crystal  space group  case  theory  remark  result
AgAlSiS$_4$  I$\bar{4}$  -  r²SCAN  signs depend on the cell's orientation  NLO coefficient d14 -7.81 pm/V; NLO coefficient d31 4.64 pm/V
TaNiS$_5$  Cmcm  temperature: 600 K  r2SCAN+rVV10  -  median speed of heat-carrying phonons along the lowest-κ direction 1.8 km/s; median lifetime of phonons carrying heat along the worst-conducting direction 36 ps
CdPt3O6  Cmmm  -  r²SCAN  -  root-mean-square displacement of cadmium atoms along a at 298 K 0.085 angstrom; √⟨u_b²⟩ of Cd at 298 K 0.066 angstrom; r.m.s. amplitude of thermal vibration of Cd along the c-axis at T = 298 K 0.071 angstrom; root-mean-square displacement of platinum atoms along a at 298 K 0.048 angstrom; √⟨u_b²⟩ of Pt at 298 K 0.050 angstrom; r.m.s. amplitude of thermal vibration of Pt along the c-axis at T = 298 K 0.053 angstrom
Bi$_3$In$_5$S$_{12}$  C2/m  -  r2SCAN+SOC  -  electrical conductivity per relaxation time σ/τ of the undoped material at 900 K 0.00057 ×10¹⁸ per Ω m s
digallium trisulfide (Ga$_2$S$_3$)  Cmc2$_1$  temperature: 300 K  r2SCAN+rVV10  -  3rd-order/2nd-order force ratio in percent for thermal displacements with classical statistics 16; percentage share of four-phonon interactions in the scattering of heat-conducting phonons 6; coherence contribution to lattice thermal conductivity in percent 5
Ag6IrF12  R-3  -  r²SCAN  -  r.m.s. amplitude of thermal vibration of Ag along the c-axis at T = 298 K 0.140 angstrom; u$_{rms}$ of Ag perpendicular to c at 298 K 0.142 angstrom; r.m.s. amplitude of thermal vibration of Ir along the c-axis at T = 298 K 0.114 angstrom; u$_{rms}$ of Ir perpendicular to c at 298 K 0.116 angstrom; r.m.s. amplitude of thermal vibration of F along the c-axis at T = 298 K 0.170 angstrom; u$_{rms}$ of F perpendicular to c at 298 K 0.171 angstrom
CdGa$_4$P$_4$S  R3m  electrons in the conduction band  r2SCAN+SOC  -  thermopower S with 1e+18 carriers/cm³ at 600 K -630 μV/K; thermopower S with 1e+19 carriers/cm³ at 600 K -433 μV/K; thermopower S with 1e+20 carriers/cm³ at 600 K -242 μV/K; thermopower S with 1e+21 carriers/cm³ at 600 K -87 μV/K
scandium orthovanadate (ScVO$_4$)  Cmcm  temperature: 600 K  r²SCAN  -  phononic part of the thermal conductivity for heat flow along the crystallographic a axis 6.0 W/mK; b-axis lattice thermal conductivity 3.7 W/mK; LTC along the c-axis 5.2 W/mK